[transition-state theory on optB88-vdW//r²SCAN+rVV10] W(110) (clean surface), tetrakis(dimethylamido)hafnium adsorbed on a full inhibitor layer of pinacolborane (bound by HBpin → BC6H12O2* + ½ H2; 2.7 per nm²), 1.48 nm² cell (remark: not checked against measurements; with estimated vibrations): Arrhenius activation energy of molecular desorption at 250 °C = 0.86 eV, base-10 logarithm of the rate constant for desorption of the intact molecule in s⁻¹ at 150 °C = 8.8, base-10 logarithm of the rate constant for desorption of the intact molecule in s⁻¹ at 250 °C = 10.8, base-10 logarithm of the rate constant for desorption of the intact molecule in s⁻¹ at 350 °C = 12.1
[transition-state theory on r²SCAN+rVV10] amorphous SiO2 with 4.1 × 10¹⁴ F atoms/cm², tetrakis(ethylmethylamido)hafnium adsorbed, 1.45 nm² cell (remark: not checked against measurements; one patch of a glass that a learned potential made; the slab has a lower form): Arrhenius activation energy of molecular desorption at 250 °C = 1.09 eV, log10 of the prefactor of molecular desorption in s⁻¹ at 250 °C = 21.7, base-10 logarithm of the rate constant for desorption of the intact molecule in s⁻¹ at 150 °C = 8.7, base-10 logarithm of the rate constant for desorption of the intact molecule in s⁻¹ at 250 °C = 11.2, base-10 logarithm of the rate constant for desorption of the intact molecule in s⁻¹ at 350 °C = 12.9